Formula; System; Theory; Remark; ¹⁷O NMR quadrupolar coupling parameter C_Q [MHz]
amorphous InGaZnO4; "O atom (bonded to 2 In, 1 Ga and 1 Zn; 3.67 Å from the defect) at interstitial H (charge -1; as a hydroxyl; nearest metals Ga at 2.6 Å, Zn at 2.6 Å, Zn at 2.8 Å, In at 2.9 Å and In at 3.1 Å)"; HSE06 on r²SCAN geometries; "such values missed their lab check; a learned potential made the glass; metals trap two of the electrons, and in HSE06 such forms are almost never as stable as charge +1"; 4.11